Simulation summary

TiTa<sub>2</sub>W<sub>4</sub>(0 0 1) surface in C2/m, 7.1 Å thick
functional: PET-MAD-S 1.6 (machine-learned potential)
γ<sub>surf</sub>: 3.8 J m⁻²

ScBi<sub>2</sub>SbTe<sub>6</sub> in Pm
functional: HISS
calculated smallest direct gap: 1.312 eV
reciprocal of the direction-averaged inverse hole effective mass: 0.226 m₀

VGaO<sub>3</sub>(1 1 0) surface in Cmcm, 9.0 Å thick
functional: BEEF-vdW
remark: not the ground state
maximum site-projected spin moment: 1.696 Bohr magnetons

Zr<sub>2</sub>Cu<sub>2</sub>GeSiSb<sub>2</sub> in P-4m2, neutral zirconium-on-germanium antisite defect (ZrGe), vs. pure elements, 32 atoms/cell
functional: r²SCAN
defect formation enthalpy ΔH<sub>f</sub>: 2.1 eV

Zr<sub>4</sub>SiC<sub>2</sub> in Cmcm
functional: r²SCAN
cell length a: 3.444 angstrom
lattice constant b: 11.24 angstrom
cell parameter along the c axis: 11.71 angstrom

Nb<sub>2</sub>FePtSn<sub>2</sub> in Fdd2, tin-site thallium (TlSn), substituted fraction x = 1/8
functional: r2SCAN+rVV10
remark: doubtful: the moment doesn't fit the electron count, so bands are partly filled on this k-mesh
total magnetization of the cell: 0.778 Bohr magnetons
maximum site-projected spin moment: 1.498 Bohr magnetons

In<sub>2</sub>Ga<sub>3</sub>AsSb<sub>4</sub> in Cm, neutral antimony-on-gallium antisite defect (SbGa) (site 2 of 3), 30-atom simulation cell
functional: HSEsol
calculated occupied-unoccupied gap: 0.000 eV

TiAg<sub>2</sub> in P6/mmm, silver-site indium (InAg), substituted fraction x = 1/18
functional: AM05
remark: doubtful: it includes the strain energy of another functional's geometry
substitution energy: -0.6 eV